DFT results

crystal & space group & method & volume [Å³ per atom] \\
\hline
triclinic Ga$_{3}$IrBa & P$\bar{1}$ & r2SCAN & 24.1 \\
monoclinic Sc$_{4}$GeAs$_{2}$P & P2/m & r2SCAN & 20.2 \\